Calculated properties

| compound | system | method | remark | result |
|---|---|---|---|---|
| AlMeCl2 adsorbed on hydroxylated monoclinic HfO2(-111), with 2.3 terminal OH and 2.3 bridging OH per nm² | non-dissociative adsorption, θ = 0.76 nm⁻² | ωB97M-V//r2SCAN+rVV10 | not checked against measurements; counts from the monomer, though the vapour can be largely dimers; a bond of the surface opens | adsorbate binding energy Eb (more negative = stronger binding) -3.26 eV |
| HCHO adsorbed on Si0.5Ge0.5(100)-(2×1), with one H on each dimer atom | coverage 0.82 per nm², intact | r2SCAN+rVV10 | not checked against measurements; one random arrangement of the alloy; at best metastable, as a reacted form is lower in r2SCAN+rVV10 | adsorbate binding energy Eb (more negative = stronger binding) -0.27 eV |
| SiFI3 on the Si-terminated PtSi(011) surface (axes b < a < c) | - | r2SCAN+rVV10//rev-vdW-DF2 | the same calculation in rev-vdW-DF2 missed its lab check; a pose with a barely broken bond is lower; some starts fell apart, so it may be short-lived | adsorption energy ΔE_ads (exothermic negative) -0.70 eV; energy of formation from HF(g), SiH4(g), HI(g) and H2(g) -4.03 eV |
| trisilylamine adsorbed on bare TiN(100) | coverage 0.86 per nm², intact | rev-vdW-DF2 | the same calculation in r2SCAN+rVV10 missed its lab check; at best metastable, as a reacted form is lower in r2SCAN+rVV10 | adsorbate binding energy Eb (more negative = stronger binding) -1.57 eV |
| NO adsorbed on silicon-terminated CoSi2(111) after deposition of 16.1 at./nm² of silicon | supercell area of 1.12 nm² | rev-vdW-DF2 | this method missed its lab check on clean surfaces | adsorption energy ΔE_ads (exothermic negative) -1.15 eV; adsorption energy difference from the bare surface (positive if weaker) 0.58 eV |
| Hacac adsorbed on Ru(10-15) | Hacac: acetylacetone (enol) | optB88-vdW//rev-vdW-DF2 | the same calculation in rev-vdW-DF2 missed its lab check | adsorption energy ΔE_ads (exothermic negative) -2.43 eV; E_form (ref. CH4(g), H2O(g), H2(g)) 2.79 eV |
| WOCl4/Si(100)-(2×1)-H (one H bonded to each dimer atom) | non-dissociative adsorption, θ = 0.85 nm⁻² | RPBE-D3//r2SCAN+rVV10 | not checked against measurements; the gap nearly closes, so it's sensitive to the cell and method | adsorbate binding energy Eb (more negative = stronger binding) -0.68 eV |
| HCl adsorbed on hydroxylated MgO(111), with 13.1 bridging OH per nm² | coverage 1.09 per nm², intact | HSE06-D3//r2SCAN+rVV10 | not checked against measurements; at best metastable, as a reacted form is lower in r2SCAN+rVV10 | adsorbate binding energy Eb (more negative = stronger binding) -0.19 eV |